Relaxed structures from a DFT study of these cases:
- solid La(thd)3(C7H10N2) (C7H10N2 has SMILES CN(C)c1ccncc1); molecular crystal, hypothetical packing copied from the Sm analogue
- gaseous La(thd)3(C7H10N2) (C7H10N2 has SMILES CN(C)c1ccncc1); hypothetical packing copied from the Sm analogue

They can include metastable forms, forms that only their symmetry keeps from distorting, and reference structures, such as a clean host or a free molecule. Many lattices were held, and may come from another functional.

The crystal (LaC40H67N2O6), relaxed in rev-vdW-DF2 with the lattice free:
{"group": "P2_1", "cell": {"a": 10.895, "b": 18.75, "c": 10.955, "beta": 111.08}, "sites": [["C", "2a", 0.0065, 0.138, 0.4912], ["C", "2a", 0.0161, 0.8145, 0.8914], ["C", "2a", 0.0176, 0.4958, 0.987], ["C", "2a", 0.0307, 0.6136, 0.0976], ["C", "2a", 0.0362, 0.3154, 0.3308], ["C", "2a", 0.0608, 0.062, 0.0039], ["C", "2a", 0.0653, 0.0107, 0.4708], ["C", "2a", 0.0867, 0.8409, 0.6807], ["C", "2a", 0.1037, 0.0794, 0.2487], ["C", "2a", 0.1168, 0.0877, 0.4864], ["C", "2a", 0.1216, 0.1029, 0.1338], ["C", "2a", 0.1263, 0.2684, 0.7631], ["C", "2a", 0.141, 0.8407, 0.9138], ["C", "2a", 0.1553, 0.1138, 0.3713], ["C", "2a", 0.1757, 0.0402, 0.9612], ["C", "2a", 0.1817, 0.8545, 0.8068], ["C", "2a", 0.2082, 0.8452, 0.2729], ["C", "2a", 0.2087, 0.3897, 0.8486], ["C", "2a", 0.2296, 0.7345, 0.4078], ["C", "2a", 0.2359, 0.0937, 0.6151], ["C", "2a", 0.2505, 0.3139, 0.828], ["C", "2a", 0.2619, 0.4978, 0.4655], ["C", "2a", 0.2754, 0.6721, 0.8757], ["C", "2a", 0.301, 0.7847, 0.3438], ["C", "2a", 0.324, 0.2785, 0.9622], ["C", "2a", 0.3297, 0.3171, 0.737], ["C", "2a", 0.3419, 0.7418, 0.2446], ["C", "2a", 0.3514, 0.8778, 0.7148], ["C", "2a", 0.369, 0.5205, 0.3009], ["C", "2a", 0.3914, 0.492, 0.439], ["C", "2a", 0.3952, 0.5754, 0.8069], ["C", "2a", 0.4022, 0.886, 0.9557], ["C", "2a", 0.4071, 0.6318, 0.912], ["C", "2a", 0.4109, 0.2213, 0.9707], ["C", "2a", 0.4242, 0.412, 0.4411], ["C", "2a", 0.4286, 0.8108, 0.4506], ["C", "2a", 0.4382, 0.5943, 0.0441], ["C", "2a", 0.4617, 0.8837, 0.4632], ["C", "2a", 0.4887, 0.1875, 0.0881], ["C", "2a", 0.4992, 0.5363, 0.5393], ["H", "2a", 0.0153, 0.303, 0.0263], ["H", "2a", 0.022, 0.6239, 0.4249], ["H", "2a", 0.023, 0.1622, 0.896], ["H", "2a", 0.0295, 0.5052, 0.6109], ["H", "2a", 0.0396, 0.1938, 0.5022], ["H", "2a", 0.0437, 0.9569, 0.0842], ["H", "2a", 0.044, 0.0322, 0.2417], ["H", "2a", 0.0492, 0.9942, 0.5605], ["H", "2a", 0.0566, 0.469, 0.083], ["H", "2a", 0.0649, 0.2922, 0.6687], ["H", "2a", 0.0672, 0.266, 0.8261], ["H", "2a", 0.0691, 0.5879, 0.1946], ["H", "2a", 0.0813, 0.6335, 0.5988], ["H", "2a", 0.1021, 0.5099, 0.9589], ["H", "2a", 0.1085, 0.8498, 0.5923], ["H", "2a", 0.1098, 0.3049, 0.4279], ["H", "2a", 0.1154, 0.6286, 0.0704], ["H", "2a", 0.1195, 0.8228, 0.1981], ["H", "2a", 0.1362, 0.9734, 0.4545], ["H", "2a", 0.1388, 0.0101, 0.8685], ["H", "2a", 0.1441, 0.71, 0.3322], ["H", "2a", 0.1493, 0.4132, 0.7532], ["H", "2a", 0.1502, 0.3895, 0.9119], ["H", "2a", 0.1516, 0.2136, 0.7453], ["H", "2a", 0.1759, 0.877, 0.3406], ["H", "2a", 0.1832, 0.4672, 0.392], ["H", "2a", 0.194, 0.7637, 0.4761], ["H", "2a", 0.1944, 0.6345, 0.8669], ["H", "2a", 0.2051, 0.0837, 0.699], ["H", "2a", 0.2073, 0.8491, 0.0142], ["H", "2a", 0.2298, 0.0876, 0.9489], ["H", "2a", 0.2314, 0.5541, 0.4612], ["H", "2a", 0.2453, 0.0057, 0.0361], ["H", "2a", 0.2517, 0.6998, 0.7813], ["H", "2a", 0.2543, 0.8819, 0.2233], ["H", "2a", 0.2546, 0.7176, 0.1704], ["H", "2a", 0.2707, 0.3443, 0.6452], ["H", "2a", 0.2739, 0.477, 0.5634], ["H", "2a", 0.2787, 0.712, 0.9506], ["H", "2a", 0.2806, 0.147, 0.6254], ["H", "2a", 0.2906, 0.9124, 0.6345], ["H", "2a", 0.2947, 0.4244, 0.8947], ["H", "2a", 0.2947, 0.4885, 0.2261], ["H", "2a", 0.2963, 0.6922, 0.4633], ["H", "2a", 0.3122, 0.0543, 0.6188], ["H", "2a", 0.3158, 0.5376, 0.8012], ["H", "2a", 0.3355, 0.5763, 0.2926], ["H", "2a", 0.3513, 0.8232, 0.6767], ["H", "2a", 0.3549, 0.264, 0.7098], ["H", "2a", 0.3636, 0.5527, 0.0347], ["H", "2a", 0.3656, 0.9209, 0.016], ["H", "2a", 0.3732, 0.6002, 0.7107], ["H", "2a", 0.3905, 0.7762, 0.194], ["H", "2a", 0.3953, 0.9208, 0.3947], ["H", "2a", 0.4068, 0.0326, 0.4766], ["H", "2a", 0.4108, 0.699, 0.295], ["H", "2a", 0.4214, 0.3478, 0.7805], ["H", "2a", 0.4234, 0.2044, 0.8809], ["H", "2a", 0.4296, 0.8337, 0.0048], ["H", "2a", 0.4357, 0.6309, 0.1217], ["H", "2a", 0.4526, 0.898, 0.7485], ["H", "2a", 0.4612, 0.5191, 0.2808], ["H", "2a", 0.4643, 0.0684, 0.9233], ["H", "2a", 0.4707, 0.5931, 0.5307], ["H", "2a", 0.4837, 0.0196, 0.3596], ["H", "2a", 0.4877, 0.545, 0.8306], ["H", "2a", 0.4912, 0.9104, 0.9491], ["La", "2a", 0.3155, 0.2517, 0.2719], ["N", "2a", 0.0734, 0.3013, 0.2285], ["N", "2a", 0.3049, 0.8786, 0.8242], ["O", "2a", 0.1882, 0.1581, 0.1281], ["O", "2a", 0.2297, 0.1689, 0.3937], ["O", "2a", 0.2971, 0.3024, 0.0592], ["O", "2a", 0.3415, 0.3745, 0.351], ["O", "2a", 0.4848, 0.2033, 0.2006], ["O", "2a", 0.4997, 0.2616, 0.4773]]}

A free molecule (40 C, 67 H, 1 La, 2 N and 6 O atoms), relaxed in rev-vdW-DF2:
116
pbc="F F F"
H -3.363 -1.674 -3.409
H -3.243 2.674 -3.19
H 2.486 4.772 0.807
H -3.866 -1.785 1.8
H 3.544 -3.631 -0.23
H -1.471 -1.696 -1.84
H -1.348 2.434 -1.642
H -4.476 -1.274 -5.35
H -5.999 -0.367 -5.508
H -5.628 -1.217 -3.984
H -5.532 2.401 -3.801
H -5.94 1.732 -5.403
H -4.372 2.535 -5.155
H 2.81 5.42 4.271
H 1.976 5.797 2.747
H 3.613 5.079 2.722
H 0.848 4.072 5.061
H 0.226 2.717 4.068
H -0.022 4.403 3.538
H 3.168 3.05 5.024
H 3.96 2.656 3.473
H 2.566 1.69 4.027
H 0.459 3.425 -2.991
H 1.18 4.934 -3.622
H 0.156 4.98 -2.162
H 4.088 3.128 -2.03
H 3.46 3.81 -3.556
H 2.737 2.321 -2.873
H 2.108 6.163 -0.947
H 3.064 6.032 -2.441
H 3.722 5.397 -0.917
H -1.137 -5.538 1.844
H -1.098 -4.127 2.938
H -0.049 -4.158 1.494
H -4.344 -3.784 0.993
H -3.605 -5.303 1.547
H -3.653 -3.898 2.637
H -2.114 -5.334 -0.483
H -1.035 -3.949 -0.823
H -2.805 -3.788 -1.047
H -4.494 1.361 0.009
H -4.977 2.613 1.189
H -3.27 2.48 0.667
H -5.579 -0.378 1.552
H -5.97 0.901 2.724
H -5.046 -0.524 3.251
H -4.215 2.459 3.608
H -2.51 2.282 3.089
H -3.248 1.065 4.166
H 2.952 -4.899 -2.005
H 4.449 -3.949 -2.231
H 3.541 -4.533 -3.643
H 2.748 -0.868 -3.605
H 3.455 -2.195 -4.577
H 4.327 -1.566 -3.151
H 0.617 -2.232 -3.335
H 0.683 -3.887 -2.663
H 1.339 -3.562 -4.291
H 1.859 -3.834 3.118
H 1.989 -2.151 3.695
H 3.067 -3.415 4.363
H 5.353 -1.447 2.114
H 5.104 -2.043 3.778
H 4.051 -0.753 3.119
H 4.877 -4.406 2.949
H 5.168 -3.861 1.282
H 3.719 -4.833 1.668
O 1.237 1.899 1.89
O 1.157 2.23 -0.861
O -0.746 -1.889 0.68
O -1.641 0.64 1.399
O 1.666 -1.122 -1.317
O 2.2 -1.085 1.414
C -2.96 -0.726 -3.055
C -2.893 1.675 -2.935
C 2.021 3.798 0.702
C -2.906 -1.366 1.519
C 2.952 -2.729 -0.127
C -3.503 0.514 -3.472
C -1.893 -0.743 -2.172
C -1.829 1.544 -2.059
C 1.738 3.075 1.881
C 1.746 3.339 -0.601
C -1.902 -2.256 1.082
C -2.739 0.028 1.64
C 2.38 -2.184 -1.295
C 2.865 -2.148 1.154
N -4.557 0.587 -4.339
N -1.317 0.363 -1.665
C -5.193 -0.631 -4.814
C -5.125 1.879 -4.686
C 2.641 5.071 3.24
C 0.684 3.716 4.031
C 2.989 2.704 3.993
C 0.91 4.385 -2.705
C 3.174 3.298 -2.623
C 2.799 5.513 -1.506
C -1.037 -4.441 1.883
C -3.518 -4.205 1.588
C -2.017 -4.238 -0.419
C -4.177 1.908 0.913
C -5.193 0.182 2.418
C -3.438 1.736 3.312
C 3.436 -4.127 -2.625
C 3.329 -1.8 -3.556
C 1.224 -3.147 -3.276
C 2.564 -3.056 3.451
C 4.589 -1.68 2.874
C 4.384 -4.035 2.035
C 2.026 3.668 3.273
C 2.163 4.159 -1.838
C -2.15 -3.78 1.046
C -3.904 0.937 2.079
C 2.608 -2.838 -2.673
C 3.61 -2.754 2.36
La 0.487 0.21 0.333

A free molecule (40 C, 67 H, 1 La, 2 N and 6 O atoms), relaxed in rev-vdW-DF2:
116
pbc="F F F"
H -4.805 1.774 0.271
H -1.785 4.479 1.861
H 3.145 -1.265 4.42
H -3.511 -2.676 -1.873
H 2.592 1.589 -3.646
H -3.072 0.039 0.215
H -0.196 2.603 1.729
H -6.334 5.013 0.745
H -6.239 3.277 1.117
H -5.722 3.876 -0.487
H -3.568 5.682 2.521
H -4.868 6.326 1.493
H -3.237 6.084 0.81
H 4.462 -4.54 4.173
H 3.324 -3.44 4.982
H 4.767 -2.788 4.153
H 2.598 -5.567 2.849
H 1.539 -4.539 1.835
H 1.416 -4.469 3.614
H 4.641 -4.639 1.669
H 4.925 -2.878 1.597
H 3.596 -3.599 0.651
H -0.012 1.87 4.203
H 0.699 2.383 5.764
H 0.202 0.686 5.519
H 3.682 2.294 3.466
H 2.721 3.32 4.565
H 2.049 2.817 2.984
H 3.006 1.647 6.408
H 3.979 0.597 5.354
H 2.548 -0.058 6.201
H -1.712 -0.252 -5.456
H -1.01 -1.687 -4.66
H -0.558 -0.054 -4.098
H -4.584 -1.531 -3.406
H -4.001 -1.157 -5.042
H -3.377 -2.589 -4.191
H -3.4 1.189 -4.26
H -2.282 1.401 -2.877
H -3.935 0.787 -2.605
H -4.368 -2.312 1.668
H -4.13 -3.868 2.508
H -2.828 -2.64 2.51
H -4.957 -3.602 -0.457
H -4.669 -5.133 0.398
H -3.813 -4.801 -1.125
H -2.519 -5.595 1.589
H -1.204 -4.379 1.586
H -1.599 -5.273 0.093
H 1.589 3.414 -4.339
H 3.097 3.816 -3.467
H 1.812 5.034 -3.643
H 1.481 4.073 -0.049
H 1.723 5.438 -1.184
H 3.023 4.243 -0.927
H -0.655 3.424 -1.312
H -0.595 3.149 -3.075
H -0.387 4.8 -2.427
H 1.528 -1.912 -4.447
H 2.078 -2.808 -3.005
H 2.995 -2.925 -4.538
H 5.176 -0.721 -2.404
H 5.12 -2.226 -3.362
H 4.232 -2.114 -1.811
H 4.305 -0.966 -5.379
H 4.389 0.562 -4.474
H 2.875 0.088 -5.3
O 1.786 -2.043 1.499
O 1.183 0.506 2.414
O -1.007 -0.509 -1.701
O -1.309 -2.09 0.538
O 1.14 1.68 -0.665
O 2.067 -0.829 -1.439
C -3.803 2.021 0.617
C -2.135 3.515 1.495
C 2.548 -1.087 3.533
C -2.665 -2.182 -1.408
C 2.223 1.167 -2.718
C -3.476 3.319 1.08
C -2.827 1.039 0.586
C -1.237 2.463 1.423
C 2.458 -2.127 2.584
C 1.914 0.165 3.409
C -2.025 -1.145 -2.129
C -2.283 -2.602 -0.12
C 1.583 2.037 -1.812
C 2.471 -0.2 -2.478
N -4.399 4.327 1.12
N -1.552 1.232 0.974
C -5.736 4.107 0.594
C -3.991 5.669 1.503
C 3.976 -3.553 4.102
C 2.116 -4.579 2.77
C 4.145 -3.657 1.601
C 0.649 1.566 5.027
C 2.664 2.496 3.836
C 2.951 0.823 5.678
C -1.386 -0.665 -4.488
C -3.695 -1.543 -4.056
C -3.076 0.766 -3.296
C -3.627 -3.093 1.907
C -4.184 -4.342 -0.196
C -2.027 -4.807 0.996
C 2.005 3.961 -3.478
C 1.931 4.371 -1.006
C -0.165 3.735 -2.246
C 2.416 -2.249 -3.889
C 4.53 -1.56 -2.712
C 3.735 -0.289 -4.723
C 3.185 -3.468 2.793
C 2.063 1.243 4.502
C -2.564 -0.676 -3.496
C -3.048 -3.716 0.62
C 1.361 3.523 -2.159
C 3.289 -1.049 -3.47
La 0.447 -0.444 0.289
